Computed values

With r²SCAN, we obtain for TlZnP$_{3}$O$_{9}$ in P$\bar{6}$c2 a theoretical electronic band gap of 4.5 eV.